{"compound": "amorphous InGaZnO₄ with a low mass density of 5.24 g cm⁻³", "system": "Zn atom (neighbours O at 1.84, 1.91 and 1.99 Å; nearest metal Ga at 2.73 Å; 2.75 Å from the defect) at an O vacancy (charge +2; the missing O was bonded to 2 Ga and 1 Zn; nearest metals Zn at 2.8 Å, Ga at 3.0 Å, Ga at 3.1 Å, Ga at 3.1 Å and Zn at 3.1 Å)", "method": "r2SCAN", "remark": "such values missed their lab check; a learned potential made the glass; includes a lasting rearrangement of the glass", "⁶⁷Zn quadrupole coupling constant (C_Q) [MHz]": 47.5, "asymmetry parameter η of the electric field gradient tensor": 0.72}